{"compound": "monoclinic HfO2", "space_group": "P21/c", "system": "hafnium-site strontium (Sr_{Hf}), charge -1, spin 1/2, about C1 symmetry, nucleus: Sr with 7 O at 2.28 to 2.48 Å, part of the defect, 2.38 Å from the atom with the most spin", "method": "DFT-HSE06", "remark": "this charge is never the stable one; the isotropic part lacks core polarization", "isotropic HFC of ⁸⁷Sr [MHz]": -16.9, "axial hyperfine constant b(⁸⁷Sr) (with A∥ = a + 2b) [MHz]": -5.53}